First-principles data

AuPdLaGe$_{2}$ (P4/nmm, #129) | vdW-DF-cx (remark: doubtful: it includes the strain energy of another functional's geometry) | formation energy from the elements: -0.75 eV atom⁻¹
La$_{3}$BaTeS$_{3}$ (Imma, #74) | SevenNet-l3i5 (machine-learned potential) | bulk modulus B$_{0}$: 65 GPa
KAgReBr3Cl3 (P1) | r2SCAN (remark: doubtful) | conduction-band effective mass: 1.77 mₑ
Fe3Ge (Fm-3m), Cu substituting for Fe (next to 8 Fe), 4.17% Cu | PBEsol+DMFT | largest lasting magnetic moment of any d shell in the paramagnetic regime: 2.351 Bohr magnetons | largest instantaneous d-electron local moment: 2.606 Bohr magnetons
ordered Hg$_{0.6}$Zn$_{0.4}$Te (Cm, #8), $\mathrm{Cu_{Zn}}$ defect, 1 in 6 | r2SCAN+D3(BJ)-ATM | substitution energy E$_{sub}$: 1.08 eV
ordered MoSe$_{1.75}$S$_{0.25}$ (R3m, #160), freestanding sheet, 2 layers | r2SCAN+D3(BJ) | cleavage energy E$_{cl}$: 0.45 J/m^2
Nb$_{4}$N$_{5}$ (I4/m, #87), (110)-oriented surface, 4.8 Å film | PBEsol | mean density of states in a window of roughly ±0.2 eV centred on E$_{F}$: 0.348 states/eV per atom
Al$_{3}$Cr (I4/mmm, #139) | r2SCAN | a: 3.819 Å | cell length c: 8.056 Å
tetragonal perovskite NbKO$_{3}$, $\mathrm{Ru_{Nb}}$ defect, 1 in 8 | TASK | M$_{tot}$ per cell: 3.007 Bohr magnetons | largest local magnetic moment (spin contribution): 1.961 Bohr magnetons
ordered Sn$_{0.5}$Ge$_{0.25}$Si$_{0.25}$ (P6$_{3}$mc, #186), $\mathrm{Bi_{Sn}}$ defect (next to 1 Ge and 3 Sn), 1 in 16 | optB86b-vdW | mean density of states in a window of roughly ±0.4 eV centred on E$_{F}$: 0.280 states/eV per atom
Ga$_{3}$In$_{4}$Sb$_{7}$ (Cm, #8), $\mathrm{Ge_{In}}$ defect (site 1 of 4), 1 in 12 | r2SCAN (remark: doubtful) | substitution energy E$_{sub}$: 0.96 eV
As$_{8}$Se$_{3}$ (R$\bar{3}$m, #166), $\mathrm{P_{Se}}$ defect (6-fold site), 1 in 12 | rVV10 | mean density of states in a window of roughly ±0.4 eV centred on E$_{F}$: 0.126 states/eV per atom
HfSiO$_{4}$ (I4$_{1}$/amd, #141), $\mathrm{Ba_{Hf}}$ defect, 1 in 8 | r2SCAN | M$_{tot}$ per cell: 2 Bohr magnetons | largest local magnetic moment (spin contribution): 0.182 Bohr magnetons
Sn$_{2}$Cu$_{2}$AgNi$_{3}$ (P$\bar{4}$m2, #115) | optB88-vdW | mean density of states in a window of roughly ±0.4 eV centred on E$_{F}$: 0.513 states/eV per atom
Zn$_{3}$HgSTe$_{3}$ (P3m1, #156), (11$\bar{2}$0)-oriented surface, 8.5 Å film | PBEsol | CBM depth below vacuum: 3.81 eV
In$_{3}$Cu (P2$_{1}$/m, #11), (110)-oriented surface, 7.1 Å film | optPBE-vdW | theoretical band gap: 0.00 eV
Fe$_{2}$NbBa$_{3}$O$_{9}$ (P$\bar{3}$m1, #164), $\mathrm{Co_{Fe}}$ defect, 1 in 4 | PBEsol | mean density of states in a window of roughly ±0.4 eV centred on E$_{F}$: 0.230 states/eV per atom | spin polarization near E$_{F}$: -71.20 % | M$_{tot}$ per cell: 13 Bohr magnetons | largest local magnetic moment (spin contribution): 3.341 Bohr magnetons
FeB-type TiSi (Pnma), Mg substituting for Si, 6.25% Mg | HSE06 | mean density of states in a window of roughly ±0.4 eV centred on E$_{F}$: 0.343 states/eV per atom
Zn$_{2}$HgMg$_{2}$Se$_{5}$ (R3m, #160) | PBEsol | formation energy from the elements: -0.77 eV atom⁻¹
GaZnBa (P6$_{3}$/mmc, #194) | r2SCAN+SOC | mean density of states in a window of roughly ±0.4 eV centred on E$_{F}$: 0.777 states/eV per atom
Al$_{2}$GaIn$_{2}$As$_{5}$ (Imm2, #44) | r2SCAN+D4 | conduction-band effective mass: 0.08 mₑ
Sn$_{2}$Co$_{2}$Ca (I4/mmm, #139), (101)-oriented surface, 11.7 Å film | BEEF-vdW | electron work function: 4.27 eV
AlFe$_{5}$Si$_{4}$ (P4/mmm, #123) | PBEsol+SOC | mean density of states in a window of roughly ±0.2 eV centred on E$_{F}$: 0.351 states/eV per atom
AuRu$_{2}$La$_{5}$ (Fmmm, #69) | WC | mean density of states in a window of roughly ±0.4 eV centred on E$_{F}$: 0.924 states/eV per atom
AlCuF$_{6}$ (R$\bar{3}$, #148), (11$\bar{2}$0)-oriented surface, 7.3 Å film | HSE06 | ionization energy: 11.45 eV
SiTe (Cmc2$_{1}$, #36), freestanding sheet, 1 layer | LDA | theoretical band gap: 0.42 eV; vs measured: bulk SiTe (amorphous): optical gap = 1.24 eV (mobility edge to mobility edge transition, pump-probe reflectivity)
Ag2SbBS4 (Pmn21) | HSE06 | theoretical largest E$_{g}$ near the Fermi energy: 1.926 eV | theoretical E$_{LUMO}$ − E$_{HOMO}$: 1.926 eV
ordered In$_{0.5}$Sc$_{0.5}$N (Pmc2$_{1}$, #26), (010)-oriented surface, 18.3 Å film | PET-OMat-S (machine-learned potential) | surface energy: 1.28 J/m^2
CaO$_{2}$ (Pna2$_{1}$, #33) | HSEsol | theoretical minimum direct band gap: 5.817 eV
ReMoTaS$_{6}$, $\mathrm{Mo_{S}}$[0] defect (next to 1 Re and 2 Ta) in a sheet, 27-atom cell | r2SCAN+rVV10 | M$_{tot}$ per cell: 2 Bohr magnetons | largest local magnetic moment (spin contribution): 1.857 Bohr magnetons
ZnCdMgSe$_{3}$ (P6$_{3}$mc, #186), $\mathrm{H_{i}}$[0] defect, 36-atom cell, from the pure elements | HSE06 (remark: doubtful: it includes the strain energy of another functional's geometry) | energy of formation: 2.52 eV
ordered In$_{0.375}$Ga$_{0.625}$P (Amm2, #38), $\mathrm{Va_{P}}$[0] defect (site 2 of 5), 32-atom cell, from the pure elements | PBEsol | energy of formation: 2.55 eV